Calculated properties

formula & symmetry & system & method & d_Sn–B (4 nearest B) [angstrom] & Sn–B stretching force constant for the 4 nearest B neighbors [eV/Å²] \\
\hline
cubic BAs & F-43m & Sn on As's site, charge -1 & DFT (PBEsol) & 2.20 & 9.5 \\